Computed values

1. C4H10N4Si (P21): r2SCAN+rVV10 electrons per atom (filled shells, H 1s) 0.8, band centre from the valence band top (filled shells, H 1s) -4.96 eV
2. Pd3Au2Sn8 (Cmmm): r²SCAN plasma frequency 5.51 eV, rms Fermi velocity 7.68 ×10⁵ m/s, resistivity times mean free path 13.3 ×10⁻¹⁶ Ω m², lowest plasma frequency 5.41 eV, highest plasma frequency 5.67 eV, resistivity times mean free path along best axis 13.0 ×10⁻¹⁶ Ω m²
3. NaBa3RuIrO9 (P63mc): r²SCAN formation energy -2.06 eV per atom
4. Ba2Pt4AgSn3 (P-4m2): r²SCAN nearest neighbours (Pt–Sn) 2.67 Å, nearest neighbours (Pt–Ag) 2.75 Å, nearest neighbours (Ba–Ag) 3.56 Å